DFT results

## low-density amorphous InGaZnO4 (4.75 g/cm³), Zn atom (with a share of the trapped electrons; neighbours O at 1.92, 1.95 and 1.99 Å; nearest metal In at 2.68 Å; 1.59 Å from the defect) at an O vacancy (charge 0; the missing O was bonded to 1 In and 3 Zn; nearest metals Zn at 1.6 Å, In at 1.6 Å, Zn at 2.3 Å, Zn at 3.0 Å and Zn at 3.1 Å)
DFT (r2SCAN) results
remark: such values missed their lab check; a learned potential made the glass; includes a lasting rearrangement of the glass
C_Q(⁶⁷Zn): -13.4 MHz
asymmetry η_Q of the quadrupole coupling tensor: 0.74

## MoCl4 adsorbed on Mo(110)
rev-vdW-DF2 results
remark: this method missed its lab check on binding energies; some starts fell apart, so it may be short-lived
free energy of adsorption with harmonic vibrational contributions at 200 °C and 10 Pa: -4.30 eV
free energy of adsorption with harmonic vibrational contributions at 300 °C and 10 Pa: -4.01 eV
free energy of adsorption with harmonic vibrational contributions at 400 °C and 10 Pa: -3.73 eV

## gas-phase dissociation IrMe(CO) → IrMe + CO
CCSD(T)//ωB97X-D3(BJ) results
remark: not checked against measurements; includes a large, rough spin-orbit shift
bond dissociation energy at 0 K: 2.23 eV

## 4H-SiC, O_C center, 4H polytype, hexagonal (h) C site, charge +1, 1 unpaired electron, no free-carrier scattering, 1e20 defects/cm³, averaged over directions
HSE06 (partly with r²SCAN force constants) + T-matrix and Boltzmann transport results
remark: the same calculation in r2SCAN missed its lab check on dopants that give free carriers; the defect's scattering is probably a little low; leaves out scattering by the defect's spin or reorientation; from a small supercell, whose images affect the defect strongly
lattice thermal conductivity κ_L at room temperature for a boundary mean free path of 20 nm: 25.2 W/mK
lattice thermal conductivity κ_L at room temperature for a boundary mean free path of 100 nm: 53.2 W/mK
lattice thermal conductivity κ_L at room temperature for a boundary mean free path of 1000 nm: 100 W/mK

## β-Si3N4, nearest-neighbor P_Si–P_Si pair, charge -1, spin 1/2, about C1 symmetry, nucleus: P with 2 N at 1.73 to 1.76 Å, part of the defect and with the most spin
PBEsol on HSE06 geometries results
remark: this charge is never the stable one
Voronoi spin population of the atom: 0.528 electrons

## H interstitial in amorphous In-Ga-O (In:Ga = 1:5), mean over sites
HSE06 + transition-state theory with r²SCAN prefactors results
remark: a learned potential made the glass; not checked against measurements; in r2SCAN it would probably ionise first at some sites
log10 of the hop rate (s⁻¹) for the lowest-barrier H jump between metal atoms, charge state -1, 100 °C: 2.4
log10 of the hop rate (s⁻¹) for the lowest-barrier H jump between metal atoms, charge state -1, 250 °C: 5.5
log10 of the hop rate (s⁻¹) for the lowest-barrier H jump between metal atoms, charge state -1, 400 °C: 7.2

## ordered Hf0.5Zr0.5O2 (space group P21, no. 4), Ti_Hf center, an ordered alloy
DD-RSH-CAM results
nearest-neighbour Ti–O distance, charge state +2: 1.84 Å
Ti dopant offset from the lattice site at q = +2: 0.37 Å
nearest-neighbour Ti–O distance, charge state 0: 1.83 Å
Ti dopant offset from the lattice site at q = 0: 0.18 Å
nearest-neighbour Ti–O distance, charge state -1: 2.01 Å
Ti dopant offset from the lattice site at q = -1: 0.08 Å

## fcc Rh symmetric tilt Σ5 (310)/[001] GB with Mn solute, substituting on the most open Rh site, one solute atom per 0.91 nm²
DFT (r2SCAN) results
remark: this method missed its lab check
ΔE_seg (bulk Rh substitutional reference, negative = exothermic segregation): -0.15 eV

## pair of neutral P and Ti atoms in vacuum, lowest electronic state found, head-on collision, by centre-of-mass energy
scalar-relativistic LDA results
remark: not checked against measurements
turning-point distance for a collision energy of 1 eV: 1.561 Å
turning-point distance for a collision energy of 3 eV: 1.506 Å
turning-point distance for a collision energy of 10 eV: 1.367 Å
turning-point distance for a collision energy of 30 eV: 1.159 Å
turning-point distance for a collision energy of 100 eV: 0.919 Å
turning-point distance for a collision energy of 300 eV: 0.684 Å

## pair of neutral Sc and Ag atoms in vacuum, lowest electronic state found, relative to the separate atoms
scalar-relativistic CCSD(T) results
remark: not checked against measurements
interatomic potential energy U(r) at r = 1.3 Å: 34.88 eV
interatomic potential energy U(r) at r = 1.4 Å: 22.98 eV
interatomic potential energy U(r) at r = 1.5 Å: 14.95 eV
interatomic potential energy U(r) at r = 1.6 Å: 9.692 eV
interatomic potential energy U(r) at r = 1.8 Å: 3.852 eV
interatomic potential energy U(r) at r = 2 Å: 1.089 eV

## the aqueous equilibrium [Hf(OH)2(H2O)6]²⁺ + NO3⁻ + H⁺ ⇌ [Hf(NO3)(OH)(H2O)5]²⁺ + 2 H2O, ligand, in any protonation state: nitrate
ωB97M-V/SMD//B3LYP-D4 with 12 explicit outer waters plus a DLPNO-CCSD(T) correction found without them results
remark: not checked against measurements, and ωB97M-V/SMD's mean absolute error on binding constants is 1.8 log units
log K_eq at 25 °C: 5.9

## interstitial F at the asymmetric 52.2° grain boundary (3 -4 0)/(2 -11 10) (Σ75) in fcc Cu, site ranked 3 of 62 from the most stable by a learned potential, 1.04 solute atoms per nm²
DFT (PBEsol) results
remark: not checked against measurements; may depend on the cell's size
impurity segregation energy from the most stable site in the copper bulk (negative if the impurity is bound): -1.07 eV

## Cu2HfIn (space group Fm-3m, no. 225)
DFT (r2SCAN) results
remark: not checked against measurements
electron-phonon coupling strength λ: 0.301
transport electron-phonon coupling constant λ_tr: 0.350
ω_ln (log-averaged phonon frequency): 11.7 meV

## a single W adatom on Ir(111) under 3% of biaxial compression
DFT (PBEsol) results
remark: not checked against measurements
lowest hopping diffusion barrier: 0.582 eV

## bare m-ZrO2(-111) surface, O atom (bonded to H and C, and to Zr of the surface; donating an H bond to O) of intact adsorbed MeOH, coverage 0.75 per nm²
r²SCAN+rVV10 results
internuclear distance of the oxygen-hydrogen bond: 1.04 Å
internuclear distance of the oxygen-carbon bond: 1.43 Å
bond length between adsorbate O and surface Zr: 2.26 Å
H···O distance as donor D in D–H···O: 1.50 Å
vertical distance above the highest heavy atom of the adsorbate-free surface: 0.7 Å

## wurtzite Al0.75Sc0.25N:Hf with 6.25% cation-site substitution and 2.08% of cation sites vacant for charge compensation, (0001) film at +1% biaxial strain, one quasi-random Al32Sc12Hf3N48 cell
DFT (r2SCAN) results
remark: the same calculation in r2SCAN+rVV10 missed its lab check
electromechanical coupling coefficient k_t²: 23.0 %

## ZrO2:La,Nb (6.25 and 6.25 cat%, respectively) in the monoclinic P21/c phase, clamped to the polar phase's (001) plane at 0% biaxial strain, in its own lowest orientation, one quasi-random Zr28La2Nb2O64 cell
DFT-LDA results
remark: not checked against measurements
mean static k value at fixed strain: 21.0
zero-frequency out-of-plane permittivity, strain-clamped, with the long axis along the film normal and an in-plane twofold axis: 17.1
ε_∞ (mean): 5.42
lowest eigenvalue of the clamped static dielectric tensor: 16.9
intermediate principal low-frequency dielectric constant at constant strain, ionic plus electronic: 22.4
greatest principal value of the static relative permittivity tensor at zero strain change: 23.7

## non-crystalline SiO2 with 4.1 surface OH groups per square nanometer, reaction [C6H4N3]* + MoO2Cl2 → Cl* + [C6H4N3]MoO2Cl at a full inhibitor layer of benzotriazole (bound by benzotriazole + OH* → C6H4N3* + H2O; 2.1 per nm²), 1.45 nm² cell
ωB97M-V//r²SCAN+rVV10 results
remark: not checked against measurements; one patch of a glass that a learned potential made; the slab has a lower form
reaction energy from the separated reactants to the adsorbed products: -0.32 eV
reaction energy between isolated reactants and isolated products: 0.59 eV

## a (100) superlattice of rutile TiO2 and HfO2, 2 and 2 cation planes in turn, stress-free, space group Pc, the ideal rutile cell's axes, single domain at 0 K and fixed strain
r²SCAN+rVV10 with PBEsol's Born charges and ε∞ results
remark: this method missed its lab check; the cell is polar, so this may be a frozen ferroelectric's response; undoped rutile TiO2 comes out much too soft
dielectric constant κ normal to the layers, averaged over the field range ±1 MV/cm: 36.4
out-of-plane ΔP at E = 1 MV/cm: 3.13 μC/cm2
W_st (1 MV/cm, E ⊥ layers): 1.57 J/cm³

## metal-ferroelectric-metal stack of (111)-oriented Pca2_1 Hf0.5Zr0.5O2 and Ir(111) electrodes at zero bias, 8 cation planes thick, ordered alloy, fcc Ir strained to fit the film, abrupt single-domain model, polarization counted from cubic fluorite
PBEsol with a finer k-mesh on r²SCAN+rVV10 geometries results
remark: the same calculation in r2SCAN+rVV10 missed its lab check; includes any change in the interface's bonding
Φ_n(P away from electrode) − Φ_n(P toward electrode): -0.12 eV

## gaseous SOCl2⁻, doublet, anion of: thionyl chloride
ωB97X-D3(BJ) results
internuclear separation R(S–O): 1.460 Å
sulfur–chlorine distance (centre to ligand): 2.385 Å
θ(Cl–S–Cl): 161 °
angle Cl-S-O: 100 °

## removal of one hydrogen atom from an isolated BH(NH2) molecule to leave B(NH2)
CCSD(T)//ωB97X-D3(BJ) results
remark: not checked against measurements
bond dissociation energy at 0 K: 2.88 eV

## OSiO* → SiO* + O* on the Si-terminated Mo3Si(110) surface
r²SCAN+rVV10//rev-vdW-DF2 results
remark: not checked against measurements
reaction energy E_rxn, non-interacting separate adsorbates: 0.58 eV

## amorphous InGaO_x (In/Ga = 1/1), O atom (bonded to 1 In and 2 Ga; 3.75 Å from the defect) at interstitial H (charge -1; as H on metal; nearest metals In at 1.9 Å, In at 2.0 Å, Ga at 2.6 Å, In at 2.9 Å and Ga at 3.4 Å)
DFT (r2SCAN) results
remark: such values missed their lab check; a learned potential made the glass; usually not the lowest form at this charge; includes a lasting rearrangement of the glass
nuclear quadrupole coupling constant C_Q of ¹⁷O: 5.96 MHz
asymmetry η_Q of the quadrupole coupling tensor: 0.35